DFT results

Q: What does HISS give for a Si dangling bond (backed by one Ge, one O and one Si) with added F near the interface of SiO2 on Si0.5Ge0.5(001) strained to Si (0.7 Å into the Si0.5Ge0.5 from interface 2) (remark: one site in one model; the site was built around H, so may be tight; a lower structure may be missing; not checked against measurements)?
A: The passivation energy referenced to molecular F₂ (negative = exothermic, EF at mid-gap of Si₀.₅Ge₀.₅) is -5.06 eV and the energy of passivation by HF with release of 1/2 H₂ (exothermic if negative), Fermi level at mid-gap of Si₀.₅Ge₀.₅ is -2.02 eV.

Q: What does HSE06 hybrid DFT give for regular As-As bond + F, near the Al₂O₃/GaAs(001) interface, As-terminated (1.0 Å into the GaAs from interface 1, the upper As-terminated (001) face of GaAs against Al2O3) (remark: one site in one model; the passivant doesn't stay bonded at the defect; the defect moves or rebonds away from this site; includes a wider rearrangement of the stack; not checked against measurements)?
A: The passivation energy referenced to molecular F₂ (negative = exothermic, EF at mid-gap of GaAs) is -4.39 eV and the energy of passivation by HF with release of 1/2 H₂ (exothermic if negative), Fermi level at mid-gap of GaAs is -1.49 eV.

Q: What does r2SCAN meta-GGA give for an N dangling bond (backed by two Al and one Ga) with added F near the interface of Si3N4 on the polar faces of Al0.25Ga0.75N (1.0 Å into the Al0.25Ga0.75N from interface 2, the N face, (000-1), of Al0.25Ga0.75N against Si3N4) (remark: one site in one model; the site was built around H, so may be tight; a lower structure may be missing; the passivant doesn't stay bonded at the defect; the defect moves or rebonds away from this site; its depth differs with its charge; not checked against measurements)?
A: The passivation energy referenced to molecular F₂ (negative = exothermic, EF at mid-gap of Al₀.₂₅Ga₀.₇₅N) is -2.33 eV and the energy of passivation by HF with release of 1/2 H₂ (exothermic if negative), Fermi level at mid-gap of Al₀.₂₅Ga₀.₇₅N is 0.48 eV.

Task: estimate the HISS result for a missing O atom with F added near the SiO₂/4H-SiC(11-20) interface (0.6 Å into the amorphous SiO2 from interface 1) (remark: one site in one model; not checked against measurements).
Answer: ΔE_pass (molecular F₂ reference, EF at 4H-SiC midgap, negative if exothermic) -4.24 eV and passivation energy E_pass (HF in, 1/2 H₂ out, negative = exothermic) at midgap Fermi level of 4H-SiC -1.20 eV

Task: estimate the HISS result for a Ga DB (N_3 back-bonds) with added F near the Si₃N₄/GaN(1-100) interface (0.6 Å into the GaN from interface 1) (remark: one site in one model; the site was built around H, so may be tight; a lower structure may be missing; the passivant also bonds to other atoms; not checked against measurements).
Answer: passivation energy referenced to molecular F₂ (negative = exothermic, EF at mid-gap of GaN) -3.11 eV and energy of passivation by HF with release of 1/2 H₂ (exothermic if negative), Fermi level at mid-gap of GaN -0.07 eV